MACE-MPA-0 (machine-learned potential) gives MoSiB$_{4}$ [P6/mmm] a Hill shear modulus of 51.13 GPa, a Hill Young's modulus E$_{H}$ of 140.5 GPa, a second-order elastic constant C$_{11}$ of 408.1 GPa, a second-order elastic constant C$_{12}$ of 90.53 GPa, a second-order elastic constant C$_{13}$ of 69.89 GPa and a second-order elastic constant C$_{33}$ of 395.9 GPa.
SevenNet-0 (machine-learned potential) predicts that Nb$_{8}$NiRu$_{3}$ [C2/m] (remark: doubtful: it relaxed to a cell whose proportions differ from the given one's by over 8%) has a Hill shear modulus of 11.98 GPa, a Hill Young's modulus E$_{H}$ of 35.24 GPa, a highest zone-center phonon frequency of the computed cell of 199.0 cm^-1, a polycrystalline Poisson's ratio ν (Hill average) of 0.471, a longitudinal sound velocity v$_{l}$ (polycrystalline) of 4.871 km s⁻¹ and a transverse elastic wave velocity in the polycrystal of 1.147 km s⁻¹.
DFT (PBEsol) gives SrHfSi2O7 [Cmcm] a Hill shear modulus of 39.52 GPa, a Hill Young's modulus E$_{H}$ of 104.1 GPa, a polycrystalline Poisson's ratio ν (Hill average) of 0.317, a longitudinal sound velocity v$_{l}$ (polycrystalline) of 5.386 km s⁻¹ and a transverse elastic wave velocity in the polycrystal of 2.788 km s⁻¹.
MACE-MPA-0 (machine-learned potential) predicts that Cr$_{2}$MoFe [Fm-3m] (remark: not the ground state) has a Hill shear modulus of 97.58 GPa, a Hill Young's modulus E$_{H}$ of 254.4 GPa, a second-order elastic constant C$_{11}$ of 332.1 GPa, a second-order elastic constant C$_{12}$ of 157.2 GPa, a second-order elastic constant C$_{44}$ of 105.0 GPa and a polycrystalline Poisson's ratio ν (Hill average) of 0.303.
DFT (PBEsol) predicts that TiRuIrAl [F-43m] has a Hill shear modulus of 142.5 GPa, a Hill Young's modulus E$_{H}$ of 358.6 GPa, a second-order elastic constant C$_{11}$ of 443.1 GPa, a second-order elastic constant C$_{12}$ of 149.4 GPa, a second-order elastic constant C$_{44}$ of 139.7 GPa and a polycrystalline Poisson's ratio ν (Hill average) of 0.258.
PET-OMat-S+D3(BJ) (machine-learned potential) gives Sn2GeS3Se3 [P3m1] a Hill shear modulus of 18.28 GPa, a Hill Young's modulus E$_{H}$ of 47.20 GPa, a second-order elastic constant C$_{11}$ of 112.3 GPa, a second-order elastic constant C$_{12}$ of 43.82 GPa, a second-order elastic constant C$_{13}$ of 18.10 GPa and a second-order elastic constant C$_{33}$ of 31.39 GPa.
PET-MAD-S 1.6 (machine-learned potential) predicts that Na$_{2}$SnF$_{6}$ [P-31m] has a Hill shear modulus of 25.03 GPa, a Hill Young's modulus E$_{H}$ of 64.24 GPa, a second-order elastic constant C$_{11}$ of 71.09 GPa, a second-order elastic constant C$_{12}$ of 30.13 GPa, a second-order elastic constant C$_{13}$ of 41.89 GPa and a second-order elastic constant C$_{33}$ of 78.77 GPa.
DFT (PBEsol) gives RuSn [Pm-3m] a Hill shear modulus of 69.05 GPa, a Hill Young's modulus E$_{H}$ of 185.1 GPa, a second-order elastic constant C$_{11}$ of 327.3 GPa, a second-order elastic constant C$_{12}$ of 126.0 GPa, a second-order elastic constant C$_{44}$ of 53.43 GPa and a highest zone-center phonon frequency of the computed cell of 224.0 cm^-1.